Task: estimate the r2SCAN meta-GGA result for a Zn atom (bonded to 4 O and 1 H; to 4 O without the defect; 1.82 Å from the defect) at interstitial H (charge -1; as H on metal; nearest metals Ga at 1.6 Å, Zn at 1.8 Å, Zn at 2.9 Å, Ga at 3.1 Å and Zn at 3.5 Å) in amorphous InGaZnO4 (remark: such values missed their lab check; a learned potential made the glass; usually not the lowest form at this charge; includes a lasting rearrangement of the glass; the sign means little, as η is near 1).
Answer: ⁶⁷Zn NQCC (C_Q) -12.4 MHz and EFG asymmetry parameter η 0.97